Computed values

1. Ta2VC3 in Immm, (001) surface, 18.6 Å film: vdW-DF2 DOS within ~0.2 eV of EF 0.539 states/eV per atom
2. NaCl-type ScBi, (001) face, film thickness 14.9 Å: BLYP DOS within ~0.2 eV of EF 0.166 states/eV per atom
3. hexagonal LaY in P-6m2: GGA-PBE DOS within ~0.2 eV of EF 1.635 states/eV per atom
4. YCl in R-3m, sheet, 1 layer: vdW-DF-cx DOS within ~0.2 eV of EF 1.802 states/eV per atom
5. LuH2, (111) slab, t ≈ 14 Å, outermost H atoms replaced with Br: GGA-PBEsol DOS within ~0.2 eV of EF 0.151 states/eV per atom
6. orthorhombic PdNiSi2 in Pmn21, (100) face, film thickness 8.5 Å: GGA-PBE DOS within ~0.2 eV of EF 0.420 states/eV per atom
7. hexagonal AuAg3 in P63/mmc, (0001) face, film thickness 7.1 Å: GGA-PBEsol (remark: doubtful) DOS within ~0.2 eV of EF 0.512 states/eV per atom
8. vacancy-ordered double perovskite Rb2WCl6 in Fm-3m, (111) surface, 22.7 Å film: GGA-PBEsol DOS within ~0.2 eV of EF 1.190 states/eV per atom